We ran r2SCAN+rVV10 on a Pca2_1 HfO2 (011) slab in vacuum (8 cation layers) (clean slab at +1.5% equibiaxial strain, polar axis along [001]) (remark: not checked against measurements; it may have no barrier to the lower form; only metastable) and found that its separation of cation layers 7 and 8 (layer 1 at the face with positive polarization charge) is 1.400 Å. When a free-standing (101) film of 8 cation layers cut from polar orthorhombic (Pca21) ZrO2 (polar axis c, with 1 × (O²⁻ added on the positive face and O²⁻ taken off on the negative face) per 37 Å² cell) is calculated with r2SCAN+rVV10 (remark: not checked against measurements), the separation of cation layers 7 and 8 (layer 1 at the face with positive polarization charge) is 1.706 Å. We ran r2SCAN+rVV10 on a Pca2_1 Hf0.5Zr0.5O2 (101) slab in vacuum (8 cation layers) (spontaneous polarization along c, Hf and Zr on alternating atomic planes, positive surface decorated with F⁻ and negative surface with H⁺, each at 1 per 37 Å²) (remark: not checked against measurements) and found that its separation of cation layers 7 and 8 (layer 1 at the face with positive polarization charge) is 1.631 Å.